We ran r2SCAN+U+rVV10 on the (100) face of O₁₁Ti₅Tl₂ in P2₁/m, no. 11 and found that its specific surface energy is 0.09 J/m². When the (001) surface of Al2VO4 in P4122 is calculated with r2SCAN+U (remark: may be polar), the specific surface energy is 1.90 J/m². When the (100) face of Ac₂BaGeSe₂ in Pmma, no. 51 is calculated with r2SCAN+rVV10, the specific surface energy is 0.61 J/m². When the (101̄7) face of BiNaS₂ in R3̄m, no. 166 is calculated with r2SCAN, the specific surface energy is 0.38 J/m².